DFT results

- a-InGaZnO4 functionalized with OH at 6.9 groups/nm², surface Zn atom (bonded to 3 O, and to O of the adsorbate; 1.0 Å below the adsorbate-free surface's top heavy atom) beside the adsorbed product of the step O-Mg(C5H5)* + H2O → O-Mg(OH)* + CpH (earlier: MgCp2 binds at O-H and loses Cp as CpH), areal coverage of 0.86 per square nanometer: PBEsol ΔSCF on r2SCAN+rVV10 geometries (remark: its lab check passed, but had no case like this; one small patch, and a learned potential made the glass; the surface is metastable, as it has a lower form; the product may have lower forms) Zn 2p3/2 relative binding energy (substrate line set to zero) -0.06 eV